LDA run on Bi1 In2 (space group #194), neutral missing indium atom (11-fold site), 36-atom supercell, In-rich conditions finished: defect formation energy = 0.50 eV
AM05 run on ZnSiO3 (zinc metasilicate) (space group #12), neutral missing zinc atom, 30-atom supercell, elemental reference states (remark: doubtful: it includes the strain energy of another functional's geometry) finished: defect formation energy = 5.15 eV